Computed values

crystal	symmetry	system	method	calculated min. direct gap [eV]	experiment
La3YO6	P3m1	-	AM05	3.973	-
HfZr3O8	No. 47	-	GW (G0W0@PBE)	4.819	-
HfSi2O6	C222	+1.2% shear strain between [100] and [001]	PBEsol	5.194	-
InAl2N3	Cm	-	B3LYP	3.238	-
Hf3ZrO8	No. 115	(100) biaxial strain, ε = -0.8%	PBE0@PBE	7.045	-
ZrHfS4	No. 115	-	GW (G0W0@PBEsol)	1.439	-
dolomite-type MgCdC2O6	-	(0001) biaxial strain, ε = -1%	HSE06@PBE	6.223	-
cubic gallium monoarsenide	-	uniaxial strain ∥ [001]: -3%, transverse dimensions constant	GW (G0W0@PBE)	1.008	unstrained GaAs (F-43m): band gap 1.4 eV (300 K)